DFT results

compound, symmetry, theory, remark, mixing enthalpy with respect to R32 YGaAl2O6 and R32 InGaAl2O6 [meV/atom]
YInGa2Al4O12, R3, r2SCAN, doubtful: it includes the strain energy of another functional's geometry, -2.783